First-principles data

zinc substituting for hafnium near the interface of amorphous HfO2 on amorphous InGa3Zn2O8, z = 0.9 Å into a-HfO2 (z = 0 at interface 2), bonding neighbors: 6 O by HSE (remark: one site in one model; the glass itself may hold the carrier; includes a wider rearrangement of the stack; involves a charge at which the stack's own anions bond to each other; not converged with the cell's size; this method missed its lab check; includes rebonding) => ΔQ (+2/0) 21.1 amu^½ Å
amorphous oxide of In and Ga in the atomic ratio 2:1, O atom (bonded to 3 In and 1 Ga; 3.64 Å from the defect) at an O vacancy holding two H (charge +2; as one H on metal and a hydroxyl; the missing O was bonded to 2 In and 2 Ga; nearest metals Ga at 1.9 Å, In at 2.2 Å, In at 2.3 Å, Ga at 3.3 Å and Ga at 3.5 Å) by LAK on r2SCAN geometries (remark: such values missed their lab check; a learned potential made the glass) => C_Q(¹⁷O) 1.37 MHz
short-circuited CoSi2/o-Hf0.5Zr0.5O2/CoSi2 heterostructure (polar Pca2_1 phase, Si-terminated electrodes, all layers (001)-oriented), 8 cation planes thick, ordered alloy, fluorite-type CoSi2 strained to fit the film, abrupt single-domain model, polarization counted from cubic fluorite, with 1/2 O removed and 1/2 N added for each outermost cation at its top interface, polarized away from the top interface, at the interface that the polarization points toward by r2SCAN+rVV10 (remark: not checked against measurements; the electrode is strained by up to 5.1%) => area-normalised count of contacts from film oxygen to electrode silicon 7.6 per nm², shortest distance from a film oxygen atom to an electrode silicon atom 1.73 angstrom, mean contact distance between the film's oxygen and the electrode's silicon atoms 1.73 angstrom, area-normalised count of contacts from film zirconium to electrode silicon 15.1 per nm², shortest distance from a film zirconium atom to an electrode silicon atom 2.82 angstrom, mean contact distance between the film's zirconium and the electrode's silicon atoms 2.93 angstrom
nitrogen-containing SiO2 on the ±(0001) surfaces of 4H-SiC, C atom (bonded to 4 Si at 1.79 to 1.86 Å; 2.7 Å from the defect's centre; 1.6 Å into the 4H-SiC from the interface at the Si face (0001) of 4H-SiC) at interstitial H (charge 0; spin moment 1 μB; 1.1 Å into the amorphous SiO2 from the interface at the Si face (0001) of 4H-SiC) in a stack by HSE06 ΔSCF (remark: atoms' shifts narrowly missed their lab check; one small model of the interface; the mean of any spin-split line) => E_B(C 1s, with defect) − E_B(C 1s, same atom without defect) 0.59 eV
subsurface interstitial F under the Si/Ti-terminated C54-TiSi2(131) surface, axes a < b < c, the most weakly bound atom of an adsorbed layer of 9.5 F atoms/nm² (7 per cell), with the others left on the surface, most stable site up to 2.15 Å deep by rev-vdW-DF2 (remark: metastable, as a structure with a displaced host atom lies over 1 eV lower) => F height above the topmost atoms of the clean surface -1.44 angstrom, nearest-neighbor F–Si distance 1.84 angstrom, nearest-neighbor F–Ti distance 2.09 angstrom, distance d_F–F to the nearest neighbouring F of the overlayer 3.83 angstrom, F Bader charge -0.94 e
indium gallium zinc oxide [R3m], Sr atom occupying a Ga lattice site, ordered host, defect charge -1, defect density 1E20/cm³, carrier scattering of phonons omitted, direction-averaged by r2SCAN + T-matrix and Boltzmann transport (remark: this method missed its lab check on dopants that give free carriers; the real, disordered material conducts heat much less well) => κ_L (300 K, defect mass perturbation only) 23.8 W/m-K
splitting of surface-bound SiH3CH3 into adsorbed SiH2CH3 and one hydrogen adatom on the silicon-terminated (10-12) face of TaSi2 precovered with 6.5 iodine atoms per square nanometer, cell cross-section 1.53 nm^2 by r2SCAN+rVV10//rev-vdW-DF2 (remark: the same calculation in rev-vdW-DF2 missed its lab check on clean surfaces' barriers; the surface itself rearranges; an adsorbed state may be short-lived; the barrier may be far too high, as the path may not begin at the reactant's lowest pose; the layer rearranges into a higher form than its reference, and a lower one may exist; the search may have missed a lower arrangement of the layer; the barrier may be far too high, as the top wasn't joined to the reactant; getting through the layer probably has a higher barrier; no saddle, as the path falls straight to the products) => ΔE_max of the proposed path vs. adsorbed reactant 1.30 eV
an extra Au atom in amorphous Si3N4, mean over cells' lowest sites by DD-PBE0 on r2SCAN geometries (remark: not checked against measurements; a learned potential made the glass; charge or spin leaves the guest in some cells; the guest binds to a flaw of the glass in some cells) => ε(2+/3+) − E_v 0.32 eV